DFT results

When rhombohedral LiOsO₃ (lithium osmate) in R-3c is calculated with DFT-PBE (remark: doubtful: it includes the strain energy of another functional's geometry), the enthalpy of formation is -1.32 eV per atom.

When thortveitite (scandium disilicate) in C2/m is calculated with DFT-PBE, the calculated VBM–CBM gap is 4.46 eV.

When I incorporated on the Te sublattice in trigonal In₃GaTeSe₃ in P3m1 (sublattice concentration 1/4) is calculated with rev-vdW-DF2, the calculated largest energy gap near the Fermi level is 0.248 eV and the calculated energy gap between occupied and unoccupied states is 0.000 eV.

When tetragonal Sr₂ZrMnO₆ (strontium zirconium manganese oxide) in P4/mmm is calculated with DFT-PBEsol, the highest spin moment of any atom is 2.599 μB.

We ran DFT-r2SCAN on monoclinic InGaAlP₃ (indium gallium aluminum phosphide) in Cm and found that its lattice parameter a is 13.14 Å, its b-axis lattice constant is 3.956 Å, its lattice parameter c is 5.614 Å, its density is 3.832 g/cm^3, its average distance from each atom to its closest neighbor is 2.390 Å and its conventional unit-cell parameter β is 115.3 °.

We ran PBE+D3(BJ) on monoclinic AgGaBr₄ (silver gallium bromide) in C2/m and found that its harmonic average of the effective mass of holes over crystal directions is 1.077 m₀.

When an atomically thin sheet of Sn₄PbGe₃Se₈ is calculated with DFT (LDA) (remark: doubtful), the ionisation energy is 4.44 eV.

When K incorporated on the Ba sublattice in monoclinic BaTe₂O₆ in P2₁/m (sublattice concentration 1/4) is calculated with DFT-r2SCAN, the total spin moment ms of the cell is 1 μB and the highest spin moment of any atom is 0.149 μB.

We ran PW91 on Ir incorporated on the Pt sublattice (6-fold site) in rhombohedral KPt₂Se₃ (potassium platinum selenide) in R-3m (sublattice concentration 1/8) (remark: doubtful) and found that its total spin moment ms of the cell is 0.398 μB and its highest spin moment of any atom is 0.120 μB.

We ran r2SCAN0 on a neutral Ti interstitial in Ba2SnTiO6 in Amm2 (30-atom cell) and found that its calculated energy gap between occupied and unoccupied states is 2.148 eV.

When tetragonal KGaF₄ (potassium tetrafluorogallate) in I-4m2 is calculated with PET-MAD-S 1.6 (machine-learned potential), the enthalpy of formation is -2.93 eV per atom.

We ran DFT-PBE on trigonal RbTlSnF₆ (rubidium thallium tin fluoride) in P3m1 and found that its volume per atom is 18.4 A^3/atom.